Calculated properties

When gaseous YCp2H⁻ (doublet, anion of: bis(cyclopentadienyl)hydridoyttrium) is calculated with ωB97X-D3(BJ), the shortest Y–C bond length (central atom to ligand) is 2.620 angstrom, the max. central atom-ligand distance d(Y-C) is 2.674 angstrom, the Y–H distance (center to ligand) is 2.046 angstrom, the θ(Cp-Y-Cp) is 129 degrees and the Cp(centroid)–Y–H is 106 degrees.